{"formula": "MgS (magnesium monosulfide)", "sg": "Pnma, no. 62", "case": "(001) surface plane", "xc": "r²SCAN", "specific surface energy [J/m²]": 0.5}